Calculated properties

Within LDA, MgYPt2 [Fm-3m, #225] is found to have an elastic constant C44 of 37.08 GPa, a Poisson's ratio (Hill average) of 0.420, a longitudinal speed of sound in a polycrystal of 3.712 km/s, a transverse speed of sound in a polycrystal of 1.381 km/s and an elastic Debye temperature of 178.5 K.